Calculated properties

* tetragonal In2GaAs3 in I-4m2, tetragonal: GW (G0W0@HSE06) calculated lowest direct bandgap 0.70 eV, spectral weight of the quasiparticle peak at the VBM 0.76, CBM quasiparticle weight Z 0.78, calculated SOC-corrected band gap 0.60 eV, calculated minimum direct band gap with spin-orbit coupling 0.60 eV
* K2NaNpBr8 in P2/m: HSE06 calculated lowest direct bandgap 2.10 eV
* monoclinic GaSi3C3N in Pm, monoclinic: GW (G0W0@r2SCAN) calculated lowest direct bandgap 4.58 eV, spectral weight of the quasiparticle peak at the VBM 0.80, CBM quasiparticle weight Z 0.83, calculated SOC-corrected band gap 3.94 eV, calculated minimum direct band gap with spin-orbit coupling 4.58 eV
* rhombohedral MgIn6Cl8 in R-3, rhombohedral: HSE06 calculated lowest direct bandgap 3.12 eV, calculated SOC-corrected band gap 3.07 eV